formula; space group; case; theory; remark; result
PtTi11O24; Cm; (001) surface, on: cation; r²SCAN; with the H2O split; "E_ads (H2O, metal/metalloid ion site) -1.72 eV; adsorption energy difference (H2O minus NH3) at a metal or metalloid cation site 0.48 eV"
AgTiNbO5(001) slab; P21/m, #11; on: cation; r²SCAN; -; "E_ads (H2O, metal/metalloid ion site) -0.95 eV; E_ads (NH3, metal/metalloid ion site) -1.36 eV; adsorption energy difference (H2O minus NH3) at a metal or metalloid cation site 0.41 eV"
Ti2WO6; P-31m; (11-1) surface; r²SCAN+U; -; "E_ads (H2O, metal/metalloid ion site) -1.67 eV; E_ads (CO, metal/metalloid ion site) -1.30 eV; adsorption energy difference (CO minus H2O) at a metal or metalloid cation site 0.36 eV"
Cr7IrNb8O32(001) slab; P-1, #2; on: cation; r²SCAN+U; -; "E_ads (H2O, metal/metalloid ion site) -1.73 eV; E_ads (NH3, metal/metalloid ion site) -2.55 eV; adsorption energy difference (H2O minus NH3) at a metal or metalloid cation site 0.82 eV"